Computed values

xenon difluoride (101) deposited on tetragonal barium titanate (100)
functional: r2SCAN+rVV10
work of separation W_sep: 0.692 J/m²
minimum distance across the interface d_min: 2.16 Å
interface dipole barrier: -0.871 eV